DFT results

## hexagonal BaO3Ti in P6_3/mmc, -1% biaxial strain in the (0001) plane
DFT (PBE) results
strain energy Es: 2.683 meV/atom
mean biaxial stress (tension positive): -3.087 GPa

## rhombohedral Al4C3 in R-3m, +2.4% biaxial strain in the (11-20) plane
SevenNet-l3i5 (machine-learned potential) results
strain energy Es: 13.71 meV/atom
mean biaxial stress (tension positive): 7.743 GPa

## tetragonal Ba3O9Ti2Zr in P4mm, -1% uniaxial strain along [001]
DFT (PBEsol) results
strain energy Es: 0.615 meV/atom

## HfO2S3SeZr, 2D slab, -2% biaxial strain in its plane
PET-OMat-S (machine-learned potential) results
strain energy Es: 6.713 meV/atom
mean in-plane 2D stress (positive = tensile): -2.519 N/m

## CdSn3S4 in R-3m, -3% uniaxial strain along [0001]
DFT (PBE) results
strain energy Es: 3.794 meV/atom
uniaxial stress (tension positive): -1.595 GPa

## orthorhombic CoCu3 in Cmmm, +3% uniaxial strain along [100]
MEAM (force field) results
strain energy Es: 4.557 meV/atom
uniaxial stress (tension positive): 3.913 GPa

## monoclinic AgMo5 in P2/m, -2% uniaxial strain along [001]
MACE-MPA-0 (machine-learned potential) results
strain energy Es: 4.014 meV/atom
uniaxial stress (tension positive): -3.994 GPa

## rutile O2Ru, +2.4% biaxial strain in the (001) plane
GFN1-xTB (tight binding) results
strain energy Es: 12.04 meV/atom
mean biaxial stress (tension positive): 5.965 GPa

## monoclinic AuO7SbV2 in C2, -1.5% biaxial strain in the (001) plane
DFT (PBEsol) results
strain energy Es: 1.785 meV/atom
mean biaxial stress (tension positive): -1.022 GPa

## tetragonal Hf2O8TiZr in P-42m, +0.75% biaxial strain in the (001) plane
DFT (PBEsol) results
strain energy Es: 1.652 meV/atom
mean biaxial stress (tension positive): 3.235 GPa

## Sn4S5Se3 in Cm, -3.6% uniaxial strain along [010]
PET-OMat-S (machine-learned potential) results
strain energy Es: 6.906 meV/atom
uniaxial stress (tension positive): -2.543 GPa

## monoclinic As8Ge3K4Na4Si in C2, -2.4% biaxial strain in the (001) plane
DFT (PBE) results
strain energy Es: 3.759 meV/atom
mean biaxial stress (tension positive): -0.854 GPa

## Ru3Co3Ni in R3m, +3% uniaxial strain along [0001]
MACE-MPA-0 (machine-learned potential) results
strain energy Es: 11.78 meV/atom
uniaxial stress (tension positive): 9.866 GPa

## S3Sb4SeTe2, 2D slab, +2.4% uniaxial strain in its plane, at right angles to a shortest lattice vector, other dimensions held
PET-MAD-S 1.6+D3(BJ) (machine-learned potential) results
strain energy Es: 2.843 meV/atom
uniaxial stress (tension positive): 0.581 N/m

## Bi4GeSe8Sn, 2D slab, +0.5% biaxial strain in its plane
DFT (PBE) results
strain energy Es: 0.299 meV/atom
mean in-plane 2D stress (positive = tensile): 0.522 N/m

## Sn5SiGe6 in P31m, +1% biaxial strain in the (0001) plane
DFT (PBE) results
strain energy Es: 1.930 meV/atom
mean biaxial stress (tension positive): 1.085 GPa

## triclinic ordered ZrBr2.5Cl1.5 in P1, +2.4% biaxial strain in the (010) plane, other dimensions held
PET-OMat-S+D3(BJ) (machine-learned potential) results
strain energy Es: 3.301 meV/atom
mean biaxial stress (tension positive): 0.651 GPa

## AlH3 in R-3c, -1.5% biaxial strain in the (10-10) plane
DFT (PBE) results
strain energy Es: 1.326 meV/atom
mean biaxial stress (tension positive): -1.693 GPa

## orthorhombic ordered Mo0.75W0.25S2 in Imm2, +2% biaxial strain in the (010) plane
GFN1-xTB (tight binding) results
remark: doubtful: it relaxed to a cell whose proportions differ from the given one's by over 8%
strain energy Es: 8.517 meV/atom
mean biaxial stress (tension positive): 3.749 GPa

## orthorhombic HORb in Cmcm, +2% biaxial strain in the (001) plane
DFT (PBE) results
strain energy Es: 0.651 meV/atom
mean biaxial stress (tension positive): 0.446 GPa

## C in Fd-3m, +3.6% biaxial strain in the (001) plane, other dimensions held
SCC-DFTB (tight binding) results
strain energy Es: 56.75 meV/atom
mean biaxial stress (tension positive): 40.88 GPa

## Sc2AlIn3N6 in P1, +1.5% biaxial strain in the (010) plane, other dimensions held
DFT (PBE) results
strain energy Es: 5.715 meV/atom
mean biaxial stress (tension positive): 4.287 GPa

## ordered GaTe0.5Se0.5, 2D slab, -1% uniaxial strain in its plane, at right angles to a shortest lattice vector
SevenNet-l3i5+D3(BJ) (machine-learned potential) results
strain energy Es: 0.369 meV/atom
uniaxial stress (tension positive): -0.353 N/m

## ferroelectric LiNbO3, +1.6% uniaxial strain along [0001]
PET-OMat-S+D3(BJ) (machine-learned potential) results
strain energy Es: 1.602 meV/atom
uniaxial stress (tension positive): 3.019 GPa

## GaP in R-3m, +0.75% biaxial strain in the (0001) plane
DFT-LDA results
strain energy Es: 1.335 meV/atom
mean biaxial stress (tension positive): 1.430 GPa

## Sr2HfSnO6 in C2/m, +2% biaxial strain in the (001) plane
MACE-MPA-0 (machine-learned potential) results
strain energy Es: 9.201 meV/atom
mean biaxial stress (tension positive): 5.273 GPa

## GeSe, 2D slab, +3% biaxial strain in its plane
DFT (PBEsol) results
strain energy Es: 12.91 meV/atom
mean in-plane 2D stress (positive = tensile): 1.695 N/m

## theta-Al2O3 in C2/m, +3% uniaxial strain along [010]
rigid-ion Morse (force field) results
strain energy Es: 7.178 meV/atom
uniaxial stress (tension positive): 8.373 GPa

## orthorhombic NbO4Ru in Cmmm, +1.2% biaxial strain in the (001) plane
MACE-MPA-0 (machine-learned potential) results
strain energy Es: 2.328 meV/atom
mean biaxial stress (tension positive): 2.620 GPa

## trigonal ordered SnS0.5Se1.5 in P-3m1, +2% uniaxial strain along [1-100], other dimensions held
MACE-MPA-0+D3(BJ) (machine-learned potential) results
strain energy Es: 2.917 meV/atom
uniaxial stress (tension positive): 1.839 GPa

## orthorhombic Mo3NbW in Fmm2, -1% biaxial strain in the (001) plane
MACE-MPA-0 (machine-learned potential) results
strain energy Es: 4.596 meV/atom
mean biaxial stress (tension positive): -4.636 GPa

## cubic KNbO3 in Pm-3m, +3% biaxial strain in the (001) plane
PET-MAD-S 1.6+D3(BJ) (machine-learned potential) results
strain energy Es: 25.82 meV/atom
mean biaxial stress (tension positive): 10.33 GPa